Calculated properties

When one Mo atom on free-standing single-layer 1H-MoS2 with 2 S vacancies at nearest separation across the two faces, at +4% (tensile) biaxial strain (at the energy maximum along the penetration reaction coordinate) is calculated with r2SCAN+rVV10, the perpendicular distance from the mid-plane of the sheet is 0.37 Å, the q_Bader(Mo) is 0.23 e, the Hirshfeld spin population of Mo, N↑ − N↓ is 0.00 μB, the total spin magnetic moment is 0 μB, the nearest-neighbor Mo-Mo distance is 2.24 Å and the closest Mo–S distance is 2.76 Å.